NiCo2Ge in I4/mmm; r2SCAN; magnetisation: 0.92 T; spin polarisation at Fermi level: -45 %
CoMoTi4 in Cmmm; r2SCAN; magnetisation: 0.40 T; spin polarisation at Fermi level: 10 %
PuZn2TlCl8 in R-3; r2SCAN+U; magnetisation: 0.18 T
Cs4U3PuS8 in R-3m; r2SCAN+rVV10; magnetisation: 0.34 T; spin polarisation at Fermi level: 100 %
V2CrSe4S2 in P3m1; r2SCAN+rVV10; magnetisation: 0.003 T; spin polarisation at Fermi level: 73 %
Ni2LaCa3 in C2/m; r2SCAN+rVV10; magnetisation: 0.001 T; spin polarisation at Fermi level: 5 %
GaNi12Co3 in P4/mmm; r2SCAN; magnetisation: 0.93 T; spin polarisation at Fermi level: -65 %
FeNi4Pt3 in Immm; r2SCAN; magnetisation: 0.88 T; spin polarisation at Fermi level: -71 %